Simulation summary

bare amorphous Al2O3, reaction Hf(MeCp)2Me(OMe) → Hf(MeCp)2(OMe)* + Me* (Hf(MeCp)2Me(OMe) = methoxo(methyl)bis(methylcyclopentadienyl)hafnium), 1.11 nm² cell, gas at 10 Pa / transition-state theory on optB88-vdW//r2SCAN+rVV10 (remark: r2SCAN+rVV10 missed its lab check on sticking probabilities; no saddle was found; one patch of a glass that a learned potential made; the adsorbed molecule has a nearly broken bond) / base-10 logarithm of the per-site forward rate in s⁻¹ at 250 °C, assuming no reverse reaction: 4.1
bare Mo(110) slab, reaction HfI4 → HfI3* + I*, 1.12 nm² cell, gas at 10 Pa / transition-state theory on rev-vdW-DF2//r2SCAN+rVV10 (remark: this method missed its lab check on sticking probabilities; no saddle was found; the path is probably at a poor site) / base-10 logarithm of the per-site forward rate in s⁻¹ at 250 °C, assuming no reverse reaction: 3.9
clean C54-TiSi2(001) surface, reaction C2H3O2* → C2H3O* + O* at a full inhibitor layer of acetic acid (bound by AcOH → C2H3O2* + H*; 3.2 per nm²), 1.57 nm² cell / transition-state theory on r2SCAN+rVV10 (remark: this method missed its lab check on layers' densities and losses; no saddle was found; the slab has a lower form) / base-10 logarithm of the per-site forward rate in s⁻¹ at 250 °C, assuming no reverse reaction: 11.7
bare Co(0001), reaction AlMe3 → AlMe2* + Me* (AlMe3 = trimethylaluminium), 0.84 nm² cell, gas at 10 Pa / transition-state theory on optB88-vdW//r2SCAN+rVV10 (remark: r2SCAN+rVV10 missed its lab check on sticking probabilities; a lower, reacted state exists; no saddle was found; the adsorbed molecule has a nearly broken bond) / base-10 logarithm of the per-site forward rate in s⁻¹ at 250 °C, assuming no reverse reaction: 4.4
bare Ru(0001), reaction MoO2Cl2 → MoO2Cl* + Cl* at a full inhibitor layer of butanal (bound by butanal → C4H7O* + ½ H2; 3.8 per nm²), less one molecule per cell,, 1.57 nm² cell, gas at 10 Pa / transition-state theory on r2SCAN+rVV10 (remark: not checked against measurements; the inhibitors move aside, over an unknown barrier; with estimated vibrations) / base-10 logarithm of the per-site forward rate in s⁻¹ at 400 °C, assuming no reverse reaction: 4.2
clean (100)-oriented TiN surface, reaction BuPO3H2 → O2P(OH)Bu* + H* (by O-H scission, with the H going to the surface's N; BuPO3H2 = butylphosphonic acid), 1.16 nm² cell, gas at 10 Pa / transition-state theory on rev-vdW-DF2//r2SCAN+rVV10 (remark: this method missed its lab check on sticking probabilities; no saddle was found; the adsorbed molecule has all but reacted) / base-10 logarithm of the per-site forward rate in s⁻¹ at 250 °C, assuming no reverse reaction: 4.3
OH-terminated amorphous Ta2O5 (4.7 OH nm⁻²), reaction O-H* + Mo(C6H6)2 → O-Mo(C6H6)(C6H6·H)*, 1.27 nm² cell, gas at 10 Pa / transition-state theory on rev-vdW-DF2//r2SCAN+rVV10 (remark: this method missed its lab check on sticking probabilities; a lower path may exist; a structure isn't fully relaxed; one patch of a glass that a learned potential made; the slab has a lower form) / base-10 logarithm of the per-site forward rate in s⁻¹ at 250 °C, assuming no reverse reaction: -3.2
amorphous MoO3 with 4.1 OH per nm² (a model of molybdenum's native oxide), reaction [C2H3O2]* + Hf(NMe2)4 → NMe2* + [C2H3O2]Hf(NMe2)3* (Hf(NMe2)4 = tetrakis(dimethylamido)hafnium) at a full inhibitor layer of acetic acid (bound by AcOH + OH* → C2H3O2* + H2O; 4.1 per nm²), 1.46 nm² cell, gas at 10 Pa / transition-state theory on optB88-vdW//r2SCAN+rVV10 (remark: not checked against measurements; a lower path may exist; a structure isn't fully relaxed; from a constrained structure, not a true saddle; includes a rearrangement of the surface; one patch of a glass that a learned potential made; the reference layer relaxed to a lower form; with estimated vibrations) / base-10 logarithm of the per-site forward rate in s⁻¹ at 250 °C, assuming no reverse reaction: 4.1
bare Cu(111) slab, reaction SiH2I2 → SiH2I* + I* at a full inhibitor layer of butanethiol (bound by BuSH → C4H9S* + ½ H2; 6.1 per nm²), less one molecule per cell,, 1.48 nm² cell, gas at 10 Pa / transition-state theory on r2SCAN+rVV10 (remark: not checked against measurements; with estimated vibrations) / base-10 logarithm of the per-site forward rate in s⁻¹ at 400 °C, assuming no reverse reaction: 4.0
amorphous WO3 with an OH density of 4.1 nm⁻², as a model of native W oxide, reaction BuPO3H2 → PC4H11O3(H)* (in which the surface's O-H bond parts, with what it took from the surface in brackets; BuPO3H2 = butylphosphonic acid), 1.46 nm² cell, gas at 10 Pa / transition-state theory on ωB97M-V//r2SCAN+rVV10 (remark: r2SCAN+rVV10 missed its lab check on sticking probabilities; no saddle was found; one patch of a glass that a learned potential made) / base-10 logarithm of the per-site forward rate in s⁻¹ at 250 °C, assuming no reverse reaction: 4.3
OH-terminated amorphous SiO2 (4.1 OH nm⁻²), reaction O-H* + IMe → O* and (IMe·H)* (IMe = 1,3-dimethylimidazol-2-ylidene), 1.45 nm² cell, gas at 10 Pa / transition-state theory on rev-vdW-DF2//r2SCAN+rVV10 (remark: this method missed its lab check on sticking probabilities; no saddle was found; one patch of a glass that a learned potential made; the reference surface relaxed to a lower form; the slab has a lower form) / base-10 logarithm of the per-site forward rate in s⁻¹ at 250 °C, assuming no reverse reaction: 4.4
bare W(110) slab, reaction ZrCl4 → ZrCl3* + Cl*, 1.13 nm² cell, gas at 10 Pa / transition-state theory on optB88-vdW//r2SCAN+rVV10 (remark: r2SCAN+rVV10 missed its lab check on sticking probabilities; no saddle was found; the adsorbed molecule has a nearly broken bond) / base-10 logarithm of the per-site forward rate in s⁻¹ at 250 °C, assuming no reverse reaction: 4.2
amorphous HfO2 with 6.7 OH per nm², reaction BuPO3H2 → PC4H10O3* + H* (BuPO3H2 = butylphosphonic acid), 1.19 nm² cell, gas at 10 Pa / transition-state theory on rev-vdW-DF2//r2SCAN+rVV10 (remark: this method missed its lab check on sticking probabilities; no saddle was found; one patch of a glass that a learned potential made) / base-10 logarithm of the per-site forward rate in s⁻¹ at 250 °C, assuming no reverse reaction: 4.3
hydroxylated m-ZrO2(-111) with 4.5 bridging OH/nm², reaction butanal → C4H8O* (in which its C bonds to the surface's O), 1.33 nm² cell, gas at 10 Pa / transition-state theory on HSE06-D3(BJ)//r2SCAN+rVV10 (remark: r2SCAN+rVV10 missed its lab check on sticking probabilities; a higher saddle may lie on the way; includes a rearrangement of the surface; no saddle was found) / base-10 logarithm of the per-site forward rate in s⁻¹ at 250 °C, assuming no reverse reaction: 4.4
bare cubic TaN(100), distorted, reaction HfI4 → HfI3* + I*, 1.54 nm² cell, gas at 10 Pa / transition-state theory on optB88-vdW//r2SCAN+rVV10 (remark: r2SCAN+rVV10 missed its lab check on sticking probabilities; a structure isn't fully relaxed; its electronic state is in doubt; the ideal slab's distortion is peculiar to this cell) / base-10 logarithm of the per-site forward rate in s⁻¹ at 250 °C, assuming no reverse reaction: 3.9
wurtzite-type CoO(0001) surface with a bridging OH coverage of 5.7 nm⁻² (model of the native oxide of Co), reaction [C2H3O2]* + MoO2Cl2 → Cl* + [C2H3O2]MoO2Cl* at a full inhibitor layer of acetic acid (bound by AcOH + OH* → C2H3O2* + H2O; 5.7 per nm²), 1.40 nm² cell, gas at 10 Pa / transition-state theory on HSE06-D3(BJ)//r2SCAN+rVV10 (remark: not checked against measurements; from a constrained structure, not a true saddle; its electronic state is in doubt; with estimated vibrations) / base-10 logarithm of the per-site forward rate in s⁻¹ at 400 °C, assuming no reverse reaction: 2.9
H/Si(100)-(2×1) at one H per dimer atom, reaction Si-H* + Mo(PhEt)2 → Si-Mo(PhEt)(PhEt·H)* (Mo(PhEt)2 = bis(ethylbenzene)molybdenum), 1.18 nm² cell, gas at 10 Pa / transition-state theory on r2SCAN+rVV10 (remark: this method missed its lab check on sticking probabilities; a lower path may exist; a structure isn't fully relaxed; an electron probably moves on adsorption; crowded by its periodic images; the saddle may be that of another motion) / base-10 logarithm of the per-site forward rate in s⁻¹ at 250 °C, assuming no reverse reaction: -9.3
OH-terminated amorphous InGaZnO4 (6.9 OH nm⁻²), reaction MoO2Cl2 → MoO2Cl* + Cl* at a full inhibitor layer of (dimethylamino)trimethylsilane (bound by SiMe3(NMe2) + H* → SiC3H9* + C2H7N; 3.4 per nm²), less one molecule per cell,, 1.16 nm² cell, gas at 10 Pa / transition-state theory on HSE06-D3(BJ)//r2SCAN+rVV10 (remark: not checked against measurements; one patch of a glass that a learned potential made; the slab has a lower form; with estimated vibrations) / base-10 logarithm of the per-site forward rate in s⁻¹ at 400 °C, assuming no reverse reaction: 4.2
bare Ir(111), reaction MoO2Cl2 → MoO2Cl* + Cl*, 1.02 nm² cell, gas at 10 Pa / transition-state theory on rev-vdW-DF2//r2SCAN+rVV10 (remark: this method missed its lab check on sticking probabilities; a higher saddle may lie on the way; the adsorbed molecule has a nearly broken bond) / base-10 logarithm of the per-site forward rate in s⁻¹ at 250 °C, assuming no reverse reaction: 4.2